DFT results

Crystal	System	Functional	Remark	Forward barrier Ea,fwd, referenced to the adsorbed reactant [eV]	Apparent activation energy relative to the gas-phase reactant [eV]
reaction H2* → 2 H* on Al-terminated Al3Ta(110) precovered with 6.5 I per nm²	1.4 nm² cell	RPBE//rev-vdW-DF2	the layer has a lower arrangement that the search missed; the layer rearranges into a higher form than its reference, and a lower one may exist; the saddle is mainly another motion than the bond's breaking	0.97	0.98